Compound & Case & Theory & Remark & Result \\
\hline
pristine m-ZrO2(001) & ordered monolayer of C6H6O (R-OH → RO* + H*, R = phenyl, H* on a surface anion) & r²SCAN+rVV10 on rev-vdW-DF2 geometries & this kind of calculation missed its lab check & packing density with the lower energy per molecule (2.48 vs. 3.73) 2.48 molecules/nm² \\
clean Al(111) & ordered monolayer of the phosphonic acid C18H39O3P (R-PO(OH)2 → RPO3H* + ½ H2, R = octadecyl) & BEEF-vdW on rev-vdW-DF2 geometries & this kind of calculation missed its lab check & energetically most favorable coverage on a per-molecule basis (out of 3.63, 4.15 and 4.84) 3.63 molecules/nm² \\
adsorbate-free RuAl(110) & ordered monolayer of the alkyne C12H5F17 (R-C≡CH → RCC* + ½ H2, R = 1H,1H,2H,2H-perfluorodecyl) & rev-vdW-DF2 & this kind of calculation missed its lab check; r2SCAN+rVV10's magnetism here may be an artefact & energetically most favorable coverage on a per-molecule basis (out of 2.28, 2.66 and 3.19) 2.66 molecules/nm² \\
adsorbate-free TiN(100) & ordered monolayer of the carboxylic acid C12H22O2 (R-COOH → RCOO* + ½ H2, R = undec-10-enyl) & rev-vdW-DF2 & this kind of calculation missed its lab check & energetically most favorable coverage on a per-molecule basis (out of 3.2, 3.74 and 4.48) 4.48 molecules/nm² \\
adsorbate-free GaN(10-10) & ordered monolayer of the amine C8H19N (R-NH2 → RNH2*, R = octyl) & optB88-vdW on rev-vdW-DF2 geometries & this kind of calculation missed its lab check; at one density or more, protons moved, so the layer isn't quite the equation's product & energetically most favorable coverage on a per-molecule basis (out of 2.43, 3.04 and 4.06) 3.04 molecules/nm² \\
clean Ni(111) & ordered monolayer of the alkyne C14H26 (R-C≡CH → RCC* + ½ H2, R = dodecyl) & r²SCAN+rVV10 on rev-vdW-DF2 geometries & this kind of calculation missed its lab check & energetically most favorable coverage on a per-molecule basis (out of 3.85, 4.81 and 5.5) 5.50 molecules/nm² \\
bare Pt(111) & ordered monolayer of the phosphonic acid C11H26NO3P (R-PO(OH)2 → RPO3H* + ½ H2, R = 11-aminoundecyl) & r²SCAN+rVV10 on rev-vdW-DF2 geometries & this kind of calculation missed its lab check; at one density or more, includes a rearrangement of the surface & energetically most favorable coverage on a per-molecule basis (out of 3.75, 4.28 and 5) 5.00 molecules/nm² \\
clean Ag(111) & ordered monolayer of the phosphonic acid C10H6F17O3P (R-PO(OH)2 → RPO3* + H2, R = 1H,1H,2H,2H-perfluorodecyl) & BEEF-vdW on rev-vdW-DF2 geometries & this kind of calculation missed its lab check & energetically most favorable coverage on a per-molecule basis (out of 2.32, 2.78 and 3.47) 3.47 molecules/nm² \\
bare tetragonal SrTiO3(001), TiO2-ended & ordered monolayer of the sulfonic acid C12H26O3S (R-SO3H → RSO3* + H*, R = dodecyl, H* on a surface anion) & rev-vdW-DF2 & this kind of calculation missed its lab check & energetically most favorable coverage on a per-molecule basis (out of 2.2, 3.3 and 4.95) 3.30 molecules/nm² \\
uncovered (10-10) surface of hexagonal wurtzite-type ZnO & ordered monolayer of the carboxylic acid C7H6O2 (R-COOH → RCOO* + H*, R = phenyl, H* on a surface anion) & optB88-vdW on rev-vdW-DF2 geometries & this kind of calculation missed its lab check & energetically most favorable coverage on a per-molecule basis (out of 2.39, 2.98 and 3.98) 2.98 molecules/nm² \\